Simulation summary

Within r²SCAN+rVV10, SSb3Y4 (No. 65) is found to have a bare Drude plasma energy of 3.59 eV, a smallest principal Drude plasma energy ħω_p of 3.52 eV, a lowest plasmon frequency of 0.94 eV, a width of the transparent region above the plasmon frequency of 0.00 eV, an opaque-surface solar absorptance α_sol of 63 % and a VLT (10 nm film) of 41 %.